Simulation summary

crystal & case & theory & displacement of the Zr atom from the lattice site (charge +3) [Å] \\
\hline
LiNbO3-type lithium tantalate & Zr at the Ta position (ZrTa) & r2SCAN meta-GGA & 0.16 \\